aqueous Ga(OH)2(H2O)-OGa(OH)2(H2O) + F⁻ reaction (Ga–O cleavage, Ga2O3 cluster model), microsolvated by 3 extra waters, 1 mol/L etchant, metal binds the entering ligand first
functional: PBE0-D3(BJ)/SMD//B3LYP-D4
remark: this method missed its lab check; includes the metal's uptake of water; the metal may hold too few waters; forms with a further bridge, which can be much lower, were left out
G_rel of the 1st TS (forming Ga–F bond, 25 °C, zero at separated reactants): 25.9 kJ/mol

aqueous HF attack breaking the Si-O bond at Si(CH3)2-O in the low-κ organosilicate ring model Si(CH3)2O(SiH2O), plus 3 explicit H2O, etchant conc. 1 M, proceeding associatively
functional: PBE0-D3(BJ)/SMD//B3LYP-D4
remark: this method missed its lab check; a structure keeps a stray imaginary mode
activation free energy ΔG‡ from the isolated reactants to TS1 at 25 °C (H transfer with formation of the Si-F bond): 38.2 kJ/mol
ΔG(separated reactants → intermediate adduct) at 25 °C: 27.6 kJ/mol
Gibbs energy of the Si–O cleavage transition state (TS2) at 25 °C measured from the reactants at infinite separation: 35.3 kJ/mol

aqueous In(OH)2(H2O)-SbH2 + HBr reaction (In–Sb cleavage, InSb cluster model), 1 M pre-complexed etchant, +3 explicit H2O, new metal-ligand bond forms first
functional: LC-ωPBE-D3(BJ)/SMD//B3LYP-D4
remark: this method missed its lab check; the vibrations don't confirm a saddle; includes the metal's uptake of water; the metal may hold too few waters
G_rel of the 1st TS (forming In–Br bond, 25 °C, zero at separated reactants): -36.4 kJ/mol

W–O bond cleavage in WO2(OH)-OWO2OH (WO3 cluster model) by HF2⁻ and NH4⁺ in aqueous solution, 1 M pre-complexed etchant, +3 explicit H2O, new metal-ligand bond forms first
functional: ωB97M-V/C-PCM//B3LYP-D4
remark: this method missed its lab check; in ωB97M-V/SMD it lies below a neighboring minimum, so is no barrier from that side; includes the metal's uptake of water; the metal may hold too few waters; forms with a further bridge, which can be much lower, were left out
activation free energy ΔG‡ from the isolated reactants to TS1 at 25 °C (H transfer with formation of the W-F bond): -76.3 kJ/mol

oxidation of the Cd–Te bond in the CdTe cluster model Cd(OH)(H2O)2-TeH by H2O2 in aqueous solution, 3 additional explicit water molecules, 1 M etchant, stepwise oxidation
functional: ωB97M-V/SMD//B3LYP-D4
remark: this method missed its lab check; a structure keeps a stray imaginary mode; probably too high, as this functional overestimates saddles with a long O-O bond; includes the metal's uptake of water; the metal may hold too few waters
Gibbs energy of the first transition state relative to the separated reactants (Te-O forms, O-O breaks and H transfer, 25 °C): 92.6 kJ/mol